LAK with a full core hole on r²SCAN geometries run on low-density amorphous InGaZnO₄ (4.75 g/cm³), O atom (neighbours Zn at 2.05 Å (which has 5 O), In at 2.18 Å (5 O), In at 2.21 Å (6 O), In at 2.31 Å (6 O)), defect-free melt-quenched model 1, after rearrangement to a lower-energy configuration, 1 eV broadening, energies calibrated against the measured peak of ZnO (remark: not checked against measurements; a learned potential made the glass) finished: O K-edge XAS peak cross-section (1st of 2 peaks) = 1.32 Mb, O K-edge XANES peak height (absolute cross section, 2nd of 2 peaks) = 0.74 Mb